Computed values

Task: estimate the r2SCAN molecular dynamics result for the recoil ejection of Ni from the surface of clean Ni(111) (outermost Ni atom (9 Ni–Ni bonds to the surface) given a recoil energy of 6.479 eV along the outward normal, 0.62 nm² cell, 0 K, single trajectory).
Answer: atomic-sphere-projected spin magnetic moment of the nickel at 12.95 fs into the trajectory 1.04 μ_B, atomic-sphere-projected spin magnetic moment of the nickel at 23.6 fs into the trajectory 1.13 μ_B, atomic-sphere-projected spin magnetic moment of the nickel at 37.53 fs into the trajectory 1.23 μ_B, atomic-sphere-projected spin magnetic moment of the nickel at 50.78 fs into the trajectory 1.26 μ_B, atomic-sphere-projected spin magnetic moment of the nickel at 69.83 fs into the trajectory 1.37 μ_B and atomic-sphere-projected spin magnetic moment of the nickel at 93.97 fs into the trajectory 1.52 μ_B